We ran HSE06 on the (10-11) surface of Cu7In6 (R-3m) (4.4 Å film) and found that its work function φ is 4.2 eV.
When the (100) surface of Sn2Pd2Ba (P4/nmm) (thickness t = 9.5 Å) is calculated with r²SCAN, the work function φ is 3.7 eV.
When the (110) surface of Pt3Ni7 (Pmm2) (8.4 Å film) is calculated with r²SCAN, the work function φ is 5.0 eV.
We ran HSE06 on the (11-20) surface of ZrScN2 (R-3m) (thickness t = 8.0 Å) and found that its work function φ is 2.1 eV.
We ran LDA on the (100) surface of NiPdFe (I4mm) (thickness t = 6.5 Å) and found that its work function φ is 4.7 eV.
We ran PBEsol on the (10-10) surface of AlZrMg (P-62m) (thickness t = 13.6 Å) and found that its work function φ is 3.9 eV.
We ran LDA on the (001) surface of YAl (Cmcm) (4.4 Å film) and found that its work function φ is 3.5 eV.
We ran TASK on the (10-10) surface of AlIrLu (P-62m) (thickness t = 17.9 Å) and found that its work function φ is 2.8 eV.
When the (100) surface of TiV3 (P4/nmm) (6.0 Å film) is calculated with LDA, the work function φ is 3.8 eV.
We ran r2SCAN+SOC on the (110) surface of AlZn4Pd5 (P4/mmm) (thickness t = 6.6 Å) and found that its work function φ is 4.7 eV.
When the (100) surface of Pb3Sn2SSe4 (I4/mmm) (6.4 Å film) is calculated with optB88-vdW (remark: doubtful), the work function φ is 4.2 eV.
We ran r²SCAN on the (10-10) surface of V2Zr (P6_3/mmc) (thickness t = 13.4 Å) and found that its work function φ is 3.6 eV.
We ran BEEF-vdW on the (001) surface of CdSn4Te5 (I4/mmm) (15.5 Å film) (remark: doubtful) and found that its work function φ is 4.6 eV.
We ran r²SCAN on the (11-20) surface of Au2Cu2Sn3Bi (P3m1) (8.6 Å film) and found that its work function φ is 4.5 eV.
When a freestanding sheet of RhSb3S8 (R-3m) (1-layer slab) is calculated with HSE06+D3(BJ) (remark: doubtful), the work function φ is 5.2 eV.
When the (001) surface of Ni5Co6Ir (Immm) (thickness t = 10.4 Å) is calculated with r²SCAN, the work function φ is 4.6 eV.
When a thin film exposing the (110) face of Zn2CuTa (approximately 8 Å thick, with Ni on the outermost Cu sites) is calculated with WC, the work function φ is 3.9 eV.
When the (110) surface of V2Sn (I4/mmm) (9.1 Å film) is calculated with LDA, the work function φ is 4.5 eV.
We ran BLYP on the (001) surface of RuY3Ba (Pmma) (thickness t = 13.3 Å) and found that its work function φ is 0.9 eV.
Measurements on Cr (Im-3m) find a work function of 4.51 eV (mean of literature values). We ran PBEsol on the (001) surface of Cr (Pm-3n) (10.7 Å film) and found that its work function φ is 4.9 eV.
We ran PBEsol on the (001) surface of Au4Ca3Ge2 (C2/m) (thickness t = 15.9 Å) (remark: doubtful: this method may have relaxed the cell to another structure than the given one) and found that its work function φ is 3.3 eV.
When the (0001) surface of Zn4AgAu2 (R-3m) (thickness t = 20.7 Å) is calculated with r2SCAN+SOC, the work function φ is 4.2 eV.
When the (101) surface of Al4CuMo (P4/mmm) (thickness t = 6.7 Å) is calculated with vdW-DF3-opt1 (remark: doubtful: the cells may differ in a second way, such as a distortion that only some of them made, so their differences needn't come from the stated change), the work function φ is 4.4 eV.
When the (010) surface of Al2In3P5 (C2/m) (thickness t = 5.6 Å) is calculated with HSE12+SOC (remark: doubtful: this k-mesh is coarse for a metal), the work function φ is 4.7 eV.